Computed values

formula	case	theory	remark	formation energy with Fermi level at valence band top (charge +3) [eV]	formation energy with Fermi level at valence band top (charge +2) [eV]	formation energy with Fermi level at valence band top (charge +1) [eV]	formation energy with Fermi level at valence band top (charge 0) [eV]	formation energy with Fermi level at valence band top (charge -1) [eV]	formation energy with Fermi level at valence band top (charge -2) [eV]
dolomite-type B₂CaO₆Sn	missing boron atom (VB), at the defect's most favorable μ limit	r2SCAN with HSE06 band edges	further charges may be stable	1.18	1.21	2.21	4.90	7.54	10.92